First-principles data

When Sn3Y4Si5 [C2, #5] is calculated with r²SCAN (remark: doubtful: it includes the strain energy of another functional's geometry), the energy relative to the composition-weighted average of YSi2 and YSn2 in their I41/amd forms is 80.48 meV/atom. When CoNi3Pt4Se16 [P1] is calculated with r²SCAN+rVV10, the E_f is -0.39 eV/atom. We ran r²SCAN on GaAlZr12O2 [R-3, #148] and found that its E_f is -0.85 eV/atom. We ran PBEsol+DMFT on Cr3Co5 [Cmmm] and found that its maximum PM-phase persistent d-shell moment is 0.634 μB, its largest instantaneous d-shell magnetic moment is 2.247 μB and its quasi-particle mass in units of the bare band mass is 1.766.